Simulation summary

hexagonal Zn3Zr in P63/mmc, no. 194 was studied in LDA, where its DOS near E_F (about ±0.2 eV) equals 0.401 states/eV per atom.
The (001) facet of orthorhombic InPd8Sn2 in Immm, no. 71 (film 6.1 angstroms in thickness) was studied in PBEsol, where its DOS near E_F (about ±0.2 eV) equals 0.732 states/eV per atom.
Within HSE06, the (101) facet of tetragonal Bi2NiZr4 in I4/mcm, no. 140 (film 11.5 angstroms in thickness) is found to have a DOS near E_F (about ±0.2 eV) of 0.592 states/eV per atom.
The (10-10) surface of ScHfP2 in R-3m (4.2 Å film) was studied in PBEsol, where its DOS near E_F (about ±0.2 eV) equals 0.517 states/eV per atom.